orthorhombic MoPt2Si3 (#26), arsenic dopant on a silicon site (next to 1 Mo, 5 Pt and 2 Si), 1 in 12
functional: DFT-PBEsol
unit-cell parameter a: 3.503 angstrom
lattice constant b: 9.167 angstrom
unit-cell parameter c: 5.489 angstrom
average distance from the dopant site to its 8 nearest neighbors: 2.633 angstrom
relative change in mean atomic volume: 1.019 %

tetragonal SrCd2PAs (#99), silver dopant on a cadmium site, 12.5% Ag
functional: DFT-PBEsol
unit-cell parameter a: 4.329 angstrom
unit-cell parameter c: 7.115 angstrom
average distance from the dopant site to its 8 nearest neighbors: 2.840 angstrom
relative change in mean atomic volume: -1.386 %

monoclinic Pt8GeSi3 (#12)
functional: DFT-r2SCAN
unit-cell parameter a: 8.241 angstrom
lattice constant b: 11.18 angstrom
unit-cell parameter c: 4.121 angstrom
angle β between the conventional lattice vectors a and c: 94.62 °

triclinic Sn4S5Se3 (#1), antimony dopant on a sulfur site (site 5 of 5), 1 in 10
functional: PBE+D3(BJ)
unit-cell parameter a: 3.752 angstrom
lattice constant b: 6.447 angstrom
unit-cell parameter c: 12.44 angstrom
average distance from the dopant site to its 3 nearest neighbors: 2.987 angstrom
relative change in mean atomic volume: 0.601 %